DFT results

Crystal	Method	Remark	ΔE_c (insulator relative to the semiconductor) [eV]
amorphous Hf0.9Mg0.1O1.63N0.18 on 4H-SiC	r2SCAN with hybrid band edges	a learned potential made the glass; this method failed a lab check: barrier for electrons	0.69